BiYTe₃ (R3̄, No. 148) was studied in r2SCAN+rVV10, where its density ρ equals 6.20 g/cm^3, its decomposition energy (negative if stable) equals 96 meV atom⁻¹ and its atomisation energy per atom equals 3.76 eV atom⁻¹. Experiment gives BiYTe3 (Bi2Te2S type, R-3m) a density of 6.78 g/cm³ (directly measured density).